PBEsol+DMFT gives the Sn(Ge) defect (site 2 of 2) in monoclinic Co2Ge3O8 [C2/m] (1 in 6) a maximum long-time d-shell magnetic moment in the paramagnetic phase of 2.911 Bohr magnetons and a highest instantaneous on-site magnetic moment of the d electrons of 2.928 Bohr magnetons.